Calculated properties

[HSEsol] Y2Sc2In2GaN7 (space group Imm2) (remark: doubtful: it includes the strain energy of another functional's geometry): ΔH_mix relative to Y2Sc2In3N7 (Imm2) and Y2Sc2Ga3N7 (Imm2) = 21.20 meV atom⁻¹